Simulation summary

Formula, Case, Theory, Remark, Number of contacts per unit area between film Zr and electrode W atoms [per nm²], Minimum distance between Zr in the film and W in the electrode [Å], Mean contact distance d(Zr_film–W_electrode) [Å]
a shorted capacitor of polar (Pca21) Hf0.5Zr0.5O2 (001) between W(110) electrodes, "8 cation planes thick, ordered alloy, bcc W strained to fit the film, abrupt single-domain model, polarization counted from cubic fluorite, with 1/2 O added and 1/2 H added for each outermost cation at its top interface, polarized toward the top interface, at the interface that the polarization points away from", r2SCAN+rVV10, not checked against measurements, 13.9, 2.94, 3.41